Computed values

harmonic transition-state theory on RPBE//rev-vdW-DF2 predicts that the surface reaction CH3N(CH)NH2_ads → CH3NCH_ads + NH2_ads over Ru(0001) has a log10 of the forward rate constant in s⁻¹ (200 °C) of 11.8, a log10 of the forward rate constant in s⁻¹ (300 °C) of 12.1, a log10 of the forward rate constant in s⁻¹ (400 °C) of 12.3 and a log10 of the backward rate constant in s⁻¹ (300 °C, per site at unit coverages) of -4.0.
harmonic transition-state theory on optB88-vdW//rev-vdW-DF2 gives *MoO2Cl2 → *MoO2Cl + *Cl over Mo(111) (remark: the same calculation in rev-vdW-DF2 missed its lab check on barriers; the barrier may be too low, as DFT didn't follow the whole path; it probably has a faster way to split) a log10 of the forward rate constant in s⁻¹ (200 °C) of 12.2, a log10 of the forward rate constant in s⁻¹ (300 °C) of 12.3, a log10 of the forward rate constant in s⁻¹ (400 °C) of 12.4, a log10 of the backward rate constant in s⁻¹ (300 °C, per site at unit coverages) of 5.8 and a log10 of the reaction probability per collision from the gas (300 °C) of 0.0.
harmonic transition-state theory on r2SCAN+rVV10//rev-vdW-DF2 gives the reaction Zn(C2H5)F* → ZnF* + C2H5* on Rh(111) (remark: the same calculation in rev-vdW-DF2 missed its lab check on barriers; the saddle is mainly another motion than the bond's breaking; the slab's lower magnetic state isn't used) a log10 of the forward rate constant in s⁻¹ (200 °C) of 10.2, a log10 of the forward rate constant in s⁻¹ (300 °C) of 10.6, a log10 of the forward rate constant in s⁻¹ (400 °C) of 10.9, a log10 of the backward rate constant in s⁻¹ (300 °C, per site at unit coverages) of 5.6 and a log10 of the reaction probability per collision from the gas (300 °C) of 0.0.
harmonic transition-state theory on r2SCAN+rVV10//rev-vdW-DF2 gives the reaction Mo(Cp)* → Mo(cyclo[CCHCHCHCH])* + H* on Si-terminated tetragonal MoSi2(112) (remark: the same calculation in rev-vdW-DF2 missed its lab check on barriers) a log10 of the forward rate constant in s⁻¹ (200 °C) of -9.4, a log10 of the forward rate constant in s⁻¹ (300 °C) of -5.5, a log10 of the forward rate constant in s⁻¹ (400 °C) of -2.8 and a log10 of the backward rate constant in s⁻¹ (300 °C, per site at unit coverages) of -5.0.
harmonic transition-state theory on RPBE//rev-vdW-DF2 gives the dissociation of adsorbed Cp into adsorbed cyclo[CCHCHCHCH] and an adsorbed H atom on Ir(211) a log10 of the forward rate constant in s⁻¹ (200 °C) of -1.6, a log10 of the forward rate constant in s⁻¹ (300 °C) of 1.1, a log10 of the forward rate constant in s⁻¹ (400 °C) of 3.0 and a log10 of the backward rate constant in s⁻¹ (300 °C, per site at unit coverages) of 4.1.
harmonic transition-state theory on RPBE//rev-vdW-DF2 gives the reaction Ti(CH3C(CH3)O)* → Ti* + CH3C(CH3)O* on Si-terminated C54-TiSi2(111) (remark: the barrier may be too low, as DFT didn't follow the whole path) a log10 of the forward rate constant in s⁻¹ (200 °C) of -4.7, a log10 of the forward rate constant in s⁻¹ (300 °C) of -1.7, a log10 of the forward rate constant in s⁻¹ (400 °C) of 0.3 and a log10 of the backward rate constant in s⁻¹ (300 °C, per site at unit coverages) of 8.6.